{"compound": "Cd3S2Se", "space_group": "P3m1", "system": "neutral Se vacancy (site 1 of 2), 36-atom cell", "method": "PBEsol", "calculated widest gap near the Fermi level [eV]": 0.929}
{"compound": "trigonal ordered CdS₀.₆₂₅Se₀.₃₇₅", "space_group": "P3m1", "system": "substitutional Cl impurity at the S site (Cl_S) (site 3 of 5), 1 in 15", "method": "PBEsol", "calculated widest gap near the Fermi level [eV]": 0.514, "calculated gap between filled and empty levels [eV]": 0.000}
{"compound": "monoclinic TaSbO₅", "space_group": "C2/m", "method": "LDA", "calculated widest gap near the Fermi level [eV]": 1.641, "calculated gap between filled and empty levels [eV]": 1.641}
{"compound": "rhombohedral SnPbSTe", "space_group": "R3m", "system": "neutral S vacancy (V_S), 28-atom cell", "method": "PBEsol", "calculated widest gap near the Fermi level [eV]": 0.287, "calculated gap between filled and empty levels [eV]": 0.287}
{"compound": "monoclinic ordered WS₀.₇₅Se₁.₂₅", "space_group": "Pm", "system": "neutral W vacancy (V_W) (site 2 of 4), 24-atom cell", "method": "PBEsol0", "calculated widest gap near the Fermi level [eV]": 0.993, "calculated gap between filled and empty levels [eV]": 0.993}
{"compound": "monoclinic SnCdO₃", "space_group": "C2/m", "method": "PBE0@PBE", "calculated widest gap near the Fermi level [eV]": 2.759, "calculated gap between filled and empty levels [eV]": 2.759, "lab value": "SnCdO3 (perovskite): band gap 3.0 eV"}
{"compound": "monoclinic ordered Ge₀.₁₂₅Si₀.₈₇₅", "space_group": "C2/m", "method": "r2SCAN", "calculated widest gap near the Fermi level [eV]": 0.782, "calculated gap between filled and empty levels [eV]": 0.782}
{"compound": "monoclinic GaIn₂Sc₂N₅", "space_group": "Cm", "system": "neutral N self-interstitial (Nᵢ), 30-atom cell", "method": "HSEsol", "calculated widest gap near the Fermi level [eV]": 1.590, "calculated gap between filled and empty levels [eV]": 1.590, "net spin moment of the cell [μB]": 1, "largest spin moment on one atom [μB]": 0.201}
{"compound": "MgZnGe4O10", "space_group": "Amm2", "method": "r2SCAN", "calculated widest gap near the Fermi level [eV]": 2.626, "calculated gap between filled and empty levels [eV]": 2.626}
{"compound": "monoclinic SnSi₅Ge₆", "space_group": "Cm", "method": "HSEsol", "calculated widest gap near the Fermi level [eV]": 0.998, "calculated gap between filled and empty levels [eV]": 0.998}
{"compound": "willemite-II Si₃N₄", "system": "substitutional C impurity at the N site (C_N), 1 in 16", "method": "PBE0@PBE", "remark": "doubtful", "calculated widest gap near the Fermi level [eV]": 2.970, "net spin moment of the cell [μB]": 1, "lab value": "undoped Si3N4 (amorphous): band gap 5.0 eV (298 K)"}
{"compound": "trigonal Ga₈Te₄Se₃S", "space_group": "P3m1", "method": "r2SCAN+rVV10", "calculated widest gap near the Fermi level [eV]": 0.427, "calculated gap between filled and empty levels [eV]": 0.427}